First-principles data

Tungsten on the tantalum site (WTa) in Mg2N3Ta in C2/m, no. 12 was studied in r2SCAN with HSE06 band edges (remark: further charges may be stable), where its classical barrier height Eb for nonradiative h⁺ capture at q = 0 equals 0.62 eV.

Within r2SCAN with HSE06 band edges, an oxygen interstitial (O_i) in corundum-type indium sesquioxide in R-3c, no. 167 is found to have a classical nonradiative multiphonon (NMP) barrier for electron capture in charge state +1 of 0.17 eV.

Titanium on the aluminum site (TiAl) in AlN (aluminium nitride) was studied in DD-RSH-CAM, where its classical barrier height Eb for nonradiative h⁺ capture at q = 0 equals 2.47 eV and its emission peak energy for radiative hole capture in charge state 0 equals 3.02 eV.

Vanadium on the tin site in pyrite-type stannic oxide was studied in r2SCAN with HSE06 band edges (remark: further charges may be stable), where its classical barrier height Eb for nonradiative h⁺ capture at q = 0 equals 0.58 eV.

Manganese on the molybdenum site (MnMo) in Bi2Mo3O12 (dibismuth trimolybdenum dodecaoxide) in P2_1/c, no. 14 (reduced coordinates (0.26, 0.13, 0.8), position 4e) was studied in r2SCAN with HSE06 band edges, where its classical nonradiative multiphonon (NMP) barrier for electron capture in charge state 0 equals 0.38 eV.

Within r2SCAN with HSE06 band edges, vanadium on the cadmium site in AsCd2Na3O6 in C2/m, no. 12 is found to have a classical nonradiative multiphonon (NMP) barrier for electron capture in charge state +2 of 0.07 eV.

F on Te's site in BaAgTeF in P4/nmm was studied in r2SCAN+rVV10 with HSE06 band edges (remark: further charges may be stable), where its classical nonradiative multiphonon (NMP) barrier for electron capture in charge state +1 equals 0.07 eV.

Niobium on the zirconium site (NbZr) in Hf3O8Zr in I-42m, no. 121 was studied in r2SCAN with HSE06 band edges, where its classical barrier height Eb for nonradiative h⁺ capture at q = 0 equals 2.49 eV.

Interstitial Ti in TiSn3O8 in Immm was studied in r2SCAN with HSE06 band edges (remark: further charges may be stable), where its classical barrier height Eb for nonradiative h⁺ capture at q = +3 equals 0.33 eV.

Within r2SCAN with HSE06 band edges, an oxygen interstitial (O_i) in Li7O6Ta in R3, no. 146 is found to have a classical barrier height Eb for nonradiative h⁺ capture at q = -1 of 0.16 eV.

Within r2SCAN with HSE06 band edges, Fe on Y's site in YBiO3 in Pnma (remark: further charges may be stable) is found to have a classical barrier height Eb for nonradiative h⁺ capture at q = -1 of 0.47 eV.

Within r2SCAN with HSE06 band edges, interstitial O in Ba2Y2O5 in C2/m (remark: further charges may be stable) is found to have a classical nonradiative multiphonon (NMP) barrier for electron capture in charge state -1 of 0.15 eV.

Within DD-RSH-CAM, a hydrogen interstitial defect (H_i) in HfTiO4 (hafnium titanate) in P-1, no. 2 (remark: further charges may be stable) is found to have a classical barrier height Eb for nonradiative h⁺ capture at q = 0 of 2.55 eV and an emission peak energy for radiative hole capture in charge state 0 of 3.27 eV.

A hafnium-on-strontium antisite (HfSr) in tetragonal strontium hafnium oxide was studied in r2SCAN with HSE06 band edges (remark: The perfect crystal gains by a distortion that a defect or a carrier set off in another calculation, so it is probably unstable at 0 K, and these numbers are for the undistorted form), where its classical barrier height Eb for nonradiative h⁺ capture at q = +1 equals 2.88 eV.

Iron on the niobium site (FeNb) in Ba4Nb2O12Te in R3m, no. 160 (crystallographic site 3a located at 0, 0, 0.29) was studied in r2SCAN with HSE06 band edges, where its classical barrier height Eb for nonradiative h⁺ capture at q = -4 equals 1.22 eV and its emission peak energy for radiative hole capture in charge state -4 equals 1.95 eV.

Within r2SCAN with HSE06 band edges, Sb on Ge's site in Lu2Ge2O7 in P-1 (site 2i at 0.23 0.94 0.35) is found to have a classical barrier height Eb for nonradiative h⁺ capture at q = -1 of 0.34 eV.